Computed values

According to RPBE on rescaled PBEsol geometries, a free-standing wire, 0.87 nm across and running along [110], of cubic nickel [Fm-3m] (periodic cell containing 14 atoms) (remark: this method missed its lab check on elements' work functions) has a workfunction ϕ of 4.47 eV.
According to PBEsol on rescaled r2SCAN geometries, a free-standing wire, 1.02 nm across and running along [10-10], of hexagonal titanium [P6_3/mmc] (periodic cell containing 24 atoms) (remark: this method missed its lab check on elements' work functions) has a workfunction ϕ of 3.49 eV.
According to RPBE on rescaled r2SCAN geometries, a free-standing 1.11 nm thick (110) film of TaC [Fm-3m] (7 atomic layers) (remark: this method missed its lab check on elements' work functions) has a workfunction ϕ of 3.88 eV.
According to r2SCAN+rVV10, F adsorbed on clean Au(100), coverage 11.9 nm⁻² (lateral cell area of 1.34 nm²) (remark: a rebuilt layer, which a real surface needn't reach; this method missed its lab check on level shifts) has a vacuum level relative to the Fermi level of 6.81 eV and a Δφ vs. the unmodified surface of 1.69 eV.